Simulation summary

formula & symmetry & system & method & remark & result & observed \\
\hline
MgCu2SnTe4 & P-42m, tetragonal & V(Sn) (q = 0), 32-site supercell, all Δμ = 0 relative to the elemental phases & BEEF-vdW & doubtful: it includes the strain energy of another functional's geometry & formation energy 1.89 eV & - \\
Nb2TiSnS4Se4 & C2/m, monoclinic & - & r2SCAN & doubtful: it includes the strain energy of another functional's geometry & formation energy -0.96 eV/atom & - \\
Sn4GeSe5 & I4 & Sb substituting for Ge, 1 in 4 & PBEsol & doubtful & substitution energy 0.44 eV & - \\
Ca2PdCuAl4 & Amm2 & - & SOGGA11 & - & density of states within about 0.4 eV of the Fermi level 0.392 states/eV per atom & - \\
B1 cadmium sulfide & - & Cr(Cd), 1 in every 27 substituted & r2SCAN+rVV10 & doubtful: the moment doesn't fit the electron count, so bands are partly filled on this k-mesh & net spin moment of the cell 3.25 μB; largest spin moment on one atom 3.197 μB & - \\
Mo2AsP2 & Cm & - & r2SCAN & - & volume 16.1 Å³/atom & - \\
YNi2In & P63/mmc, hexagonal & Ni(In) (q = 0), 32-site supercell, all Δμ = 0 relative to the elemental phases & PBEsol & - & formation energy 0.97 eV & - \\
TiTaIr2Co4 & Pmm2 & neutral Co vacancy (site 1 of 4), 32-atom cell, from the pure elements & rev-vdW-DF2 & doubtful: it includes the strain energy of another functional's geometry & formation energy 2.37 eV & - \\
Hf2Nb2C3 & C2/m & - & OFR2 & doubtful: it includes the strain energy of another functional's geometry & formation energy -0.90 eV/atom & - \\
CaAuAlGe & R3m, rhombohedral & - & rev-vdW-DF2 & - & density of states within about 0.4 eV of the Fermi level 0.309 states/eV per atom & - \\
rhombohedral indium oxide & - & Li(In), 25% Li doping & HSE06 & - & calculated widest gap near the Fermi level 1.453 eV; calculated gap between filled and empty levels 1.450 eV; net spin moment of the cell 2 μB; largest spin moment on one atom 0.641 μB & undoped In2O3 (corundum type, R-3c): band gap 3.0 eV (approximate) \\
scheelite-type CaMoO4 & I41/a & K substituting for Ca, 1 in 4 & HSE06 & - & substitution energy 6.25 eV & - \\
KBiSSe(11-20) surface & R3m, rhombohedral & film thickness 4.2 Å & LDA & - & calculated band gap 2.12 eV & - \\
Hf2ZrTi3Sn3 & Amm2, orthorhombic & - & HSE06 & doubtful: it includes the strain energy of another functional's geometry & formation energy -0.44 eV/atom & - \\
Ti5MnRh4 & P4/mmm, tetragonal & - & r2SCAN & - & volume 14.4 Å³/atom & - \\
Al2TaNbO8 & Cm, monoclinic & N(O) (site 8 of 8), 12.5% N doping & PBEsol & - & calculated gap between filled and empty levels 0.478 eV & - \\
La2AgCu(110) surface & P4/mmm, tetragonal & film thickness 13.1 Å & HISS & doubtful: it includes the strain energy of another functional's geometry & surface energy 0.84 J/m2 & - \\
Ta4SiSe8(001) surface & F-43m, cubic & film thickness 15.5 Å & PBEsol & - & density of states within about 0.2 eV of the Fermi level 0.419 states/eV per atom & - \\
TlBr & Cmcm & sheet, 1 layer & TM & - & ionization energy 5.29 eV & - \\
Pb4AsI5(100) surface & C2/m, monoclinic & film thickness 9.6 Å & HISS+SOC & doubtful: it includes the strain energy of another functional's geometry & surface energy 0.04 J/m2 & - \\
Sr2SnI6 & C2/m, monoclinic & 2D sheet, 2L & r2SCAN+rVV10 & - & mean electron effective mass 0.50 m_e & - \\
AgBSe2 & P-1, triclinic & - & PET-MAD-S 1.6+D3(BJ) (machine-learned potential) & - & formation energy -0.07 eV/atom & - \\
ScNb2O6 & P21/c, monoclinic & - & r2SCAN & - & volume 11.9 Å³/atom & - \\
Pt8PdAl2 & P-1, triclinic & - & SOGGA & - & density of states within about 0.4 eV of the Fermi level 0.735 states/eV per atom & - \\